{"formula": "(0001)-oriented α-Al2O3 with a hydroxylated surface (15.3 bridging OH sites/nm²)", "case": "band of the rock of CH3 bonded to Al (mixed with the bend of OH bonded to two Al; antisymmetric Al-C stretch of CH3 bonded to Al; the 3rd highest in wavenumber of 3 such; 7 modes per cell) at the reacting site after the step O-SiMe3* + Al2Me6 → O-Al2Me5* + SiMe4 (earlier: SiMe3(NMe2) binds at O-H and loses NMe2 as HNMe2), computational cell 1.4 nm² in area", "xc": "PBEsol", "remark": "not checked against measurements; the product may have lower forms; less sure, as it couples to atoms that were held", "surface-normal component of the infrared intensity per cell [km/mol]": 7.2}
{"formula": "bare Ru(0001)", "case": "band of the scissor of CH2 bonded to C and Zn (one mode per cell) at the reacting site before the step ZnEt* → Zn* + Et* (earlier: ZnEt2 dissociates at its bond to Et), 1.0 nm² cell", "xc": "r²SCAN+rVV10", "remark": "not checked against measurements", "surface-normal component of the infrared intensity per cell [km/mol]": 0.3}